GaAlAs$_2$:Zn (P-4m2, [Zn] = 6.8×10²⁰ cm⁻³, 6.25% of Ga sites), atomically ordered alloy, neutral dopants on a regular lattice, r2SCAN cell of the dopant-free crystal, SOC off
functional: r²SCAN
remark: the same calculation in HSE06 missed its lab check
c-axis optical effective mass of the pure host with the Fermi level rigidly shifted to give the same hole density: 0.482 m0
optical mass m*$_{opt}$ normal to c (undoped host, rigid bands, same hole concentration): 0.485 m0

InAlP$_2$:Si (P-4m2, [Si] = 3.4×10²⁰ cm⁻³, 3.12% of In sites), atomically ordered alloy, neutral dopants on a regular lattice, r2SCAN cell of the dopant-free crystal, SOC off
functional: LAK on r2SCAN geometries
remark: the same calculation in HSE06 missed its lab check
m*$_{opt}$ ∥ c (undoped host, rigid bands, same n): 0.331 m0
conductivity effective mass perpendicular to c (pristine host, rigid-band model, same electron density): 0.555 m0

P-3m1 HfS$_2$ doped with 6.2×10^20 cm^-3 Cl on S sites (2.08% substitution), periodically doped bulk layered solid, neutral dopants, cell held at the pristine r2SCAN+rVV10 size and shape, no spin-orbit interaction
functional: r2SCAN on r2SCAN+rVV10 geometries
remark: the same calculation in HSE06 missed its lab check
m*$_{opt}$ ∥ c (undoped host, rigid bands, same n): 3.53 m0
conductivity effective mass perpendicular to c (pristine host, rigid-band model, same electron density): 0.498 m0

rutile GeO2 (P42/mnm) with Cl on 2.08% of the O sites (1.5×10²¹ cm⁻³), periodic array of neutral dopants, at the undoped r2SCAN lattice, no spin-orbit coupling
functional: TASK on r2SCAN geometries
remark: the same calculation in HSE06 missed its lab check
m*$_{opt}$ ∥ c (undoped host, rigid bands, same n): 0.444 m0
conductivity effective mass perpendicular to c (pristine host, rigid-band model, same electron density): 0.533 m0

InAlP$_2$:Be (P-4m2, [Be] = 6.8×10²⁰ cm⁻³, 6.25% of Al sites), atomically ordered alloy, neutral dopants on a regular lattice, r2SCAN cell of the dopant-free crystal, SOC off
functional: LAK on r2SCAN geometries
remark: the same calculation in HSE06 missed its lab check
c-axis optical effective mass of the pure host with the Fermi level rigidly shifted to give the same hole density: 0.775 m0
optical mass m*$_{opt}$ normal to c (undoped host, rigid bands, same hole concentration): 0.668 m0

InN (P63mc) with S on 1.39% of the N sites (4.5×10²⁰ cm⁻³), periodic array of neutral dopants, at the undoped r2SCAN lattice, no spin-orbit coupling
functional: r²SCAN
remark: the same calculation in HSE06 missed its lab check
m*$_{opt}$ ∥ c (undoped host, rigid bands, same n): 0.314 m0
conductivity effective mass perpendicular to c (pristine host, rigid-band model, same electron density): 0.344 m0